- zinc-blende tin monocarbide: PET-MAD-S 1.6 (machine-learned potential) alloy formation energy referenced to the Fd-3m phases of carbon and tin 730.4 meV atom⁻¹
- C7 Sn1 (P-43m): DFT-HSE06 (remark: doubtful: it includes the strain energy of another functional's geometry) alloy formation energy referenced to the Fd-3m phases of carbon and tin 1386 meV atom⁻¹